Computed values

At the PBEsol level, Ta substituted for Ti at the (011) twin boundary in TiSi₂ (C54 structure) (0.88 solute atoms per nm², with a the shortest axis and c the longest) (remark: not checked against measurements; the solute's site lies off the boundary plane) shows a segregation energy from the same sort of site in bulk TiSi2 (negative if bound) (most stable site) of 0.07 eV.